Within RPBE, Co/Ni(2 ML)/Ru(0001) (single adatom, pseudomorphic film) (remark: the same calculation in r2SCAN+rVV10 missed its lab check on metal adatoms; it's partly embedded in the top layer; the added element's arrangement is assumed) is found to have an E_ads (vs. isolated atom, negative = bound) of -3.697 eV.